Simulation summary

1. In2BAs3O12 [P63/m]: r²SCANh electronic contribution to the dielectric constant 2.91, minimum optical phonon frequency at q = 0 56 cm^-1, max. Gamma-point phonon frequency (incl. LO/TO splitting) 1424 cm^-1
2. Mg2Co3O8 [C2/m]: r²SCAN (remark: the magnetic order is undecided) net magnetic moment μ 0.23 μ_B/atom
3. Zr3Co4Ge2Si2 [No. 71]: r²SCAN bulk modulus B 162 GPa
4. CaBi2Te4 [R-3m]: HSE calculated direct gap Eg^dir 1.61 eV, density ρ 6.39 g cm⁻³, signed distance to the hull of all other phases (positive above) 23 meV/atom
5. cuprous oxide [No. 224]: Meep, on r²SCAN with the gap of HSE06 WGP ER (λ = 193 nm) 14.2 dB, optical transmission through the wire-grid polarizer (WGP) at 193 nm 26 %
6. AgAl3As2Te2 [P-4m2]: ensemble Monte Carlo (on r²SCAN's valleys corrected by HSE06) relative decrease in electron velocity between the peak-velocity field and twice that field 15 %, electron peak velocity v_peak 1.25 10⁷ cm/s, field required for 90% of maximum electron velocity 45 kV/cm, electron drift mobility in the field direction from Monte Carlo simulation 390 cm² V⁻¹ s⁻¹, average energy per electron in an electric field of 100 kV/cm 0.261 eV, mean electron velocity over the first 50 nm of travel (E = 100 kV/cm) 1.61 10⁷ cm/s
7. V5Al2C3 [No. 166]: r²SCAN, from the Fermi surface mean plasma energy ħω_p 3.45 eV
8. hexagonal gadolinium indate: HSE06, on the structure from r²SCAN electronic contribution to the dielectric constant 3.90
9. LaHf2F11 [Ibam]: r²SCAN+rVV10 average volume per atom 15.4 Å^3/atom
10. Sr9Sn3O2 [No. 164]: HSE calculated direct gap Eg^dir 0.34 eV
11. AlWO4 [No. 12]: AMSET without the carriers' screening of phonons (r²SCAN's bands fitted to HSE06's, with spin-orbit coupling) electron mobility at 900 K (AMSET) 1 cm² V⁻¹ s⁻¹, peak n-type thermoelectric power factor S²σ at 900 K from AMSET 2.7 μW/(cm K²), AMSET thermopower at n = 10¹⁹ cm⁻³ and T = 900 K -580 μV K⁻¹, zT_max (n-type, 900 K, assumed κ_lat) 0.23, electron mobility μe at 900 K along the second-highest-mobility axis (AMSET) 0.0 cm² V⁻¹ s⁻¹, Fröhlich scattering rate for electrons in the pristine material at 900 K 723.5 per ps
12. ZrNi2Zn3 [No. 191]: r²SCAN+rVV10 principal plasma energy ratio ħω_p,mid/ħω_p,max 0.64, solar absorptance of a flat surface 39 %, daylight transmittance at a film thickness of 10 nm 26 %, plasmonic FOM (−Re ε/Im ε) at 633 nm 0.19, reflectivity at 633 nm 55 %, 633 nm reflectivity contrast between light polarizations 5 points
13. MnGa2(111) surface [No. 123]: r²SCAN workfunction 4.49 eV
14. Mg2In2Se4S [P-3m1]: vdW-DF3-opt2 ΔHf -0.88 eV/atom
15. CuAu-ordered InAlAs2 [P-4m2]: r²SCAN+rVV10 shear modulus of elasticity 35 GPa, elastic modulus (E) 91 GPa
16. K2DyCl5 [No. 62]: r²SCAN+rVV10 density ρ 3.36 g cm⁻³, signed distance to the hull of all other phases (positive above) -31 meV/atom
17. anatase-type zirconia: r²SCANh net magnetic moment μ 0.00 μ_B/atom
18. Rh7Ir2 [P-31m], (2-1-11) surface: r²SCAN+rVV10 surface formation energy 2.75 J/m²
19. YCu4Si2(201) surface [No. 136]: r²SCAN surface formation energy 1.57 J/m²
20. 4H-silver: r²SCAN r2SCAN λ⟨ω²⟩ with spin-orbit correction where applied 26 meV², ωln 11.9 meV
21. NaCa3MgFeSi4O14 [No. 1]: r²SCAN average volume per atom 12.8 Å^3/atom
22. LaMgAg [No. 189], spin-orbit: if heavy: isotropic Eliashberg theory in r²SCAN Tc (iso. Eliashberg, r2SCAN, incl. any SOC correction) 2.1 K
23. τ-MnAl [P4/mmm], (101) surface: r²SCAN workfunction 4.65 eV
24. NaPtGaO4 [No. 74]: DD-r²SCANH with spin-orbit coupling calculated band gap Eg 2.33 eV